DFT results

[transition-state theory on rev-vdW-DF2//r²SCAN+rVV10] (101) face of α-cristobalite (SiO2) bearing 4.9 single silanols (≡Si–OH) per square nanometre, reaction O-Sn(NMe2)(OH)2* + H2O → O-Sn(OH)3* + HNMe2 (co-reactant's ligand exchange; following O-H* + Sn(NMe2)4 → O-Sn(NMe2)3* + HNMe2 and then O-Sn(NMe2)3* + H2O → O-Sn(NMe2)2(OH)* + HNMe2 and then O-Sn(NMe2)2(OH)* + H2O → O-Sn(NMe2)(OH)2* + HNMe2; the grafted Sn is bonded to one O of the surface), periodic cell with a 1.63 nm² cross section (remark: r2SCAN+rVV10 missed its lab check on barriers; the products lie above the transition state): base-10 log of the elementary-step rate constant, in s⁻¹, from the adsorbed initial state at 100 °C = 11.6, base-10 log of the elementary-step rate constant, in s⁻¹, from the adsorbed initial state at 200 °C = 11.9, base-10 log of the elementary-step rate constant, in s⁻¹, from the adsorbed initial state at 300 °C = 12.0, base-10 log of the elementary-step rate constant, in s⁻¹, from the adsorbed initial state at 400 °C = 12.2